Sc4Pd2Zn [R-3m] by r²SCAN → modulus of the zinc nuclear quadrupole coupling e²Qq/h 0.602 MHz, highest zero-field quadrupole resonance frequency of the Zn nuclei 0.181 MHz
Ba2IrAl2 [R-3m] by r²SCAN → modulus of the aluminum nuclear quadrupole coupling e²Qq/h 15.2 MHz, highest zero-field quadrupole resonance frequency of the Al nuclei 4.57 MHz